First-principles data

[MS-B86bl] WRuNi2 (space group I-4m2): volume = 12.5 Å³ per atom
[r2SCAN+rVV10] Ru7Ti (space group No. 225): volume = 13.6 Å³ per atom
[PBEsol] Ti2PtIrCu2Al2 (space group P-4m2): volume = 13.9 Å³ per atom
[PBEsol] Be2PbTe4Zn (space group No. 156): volume = 28.1 Å³ per atom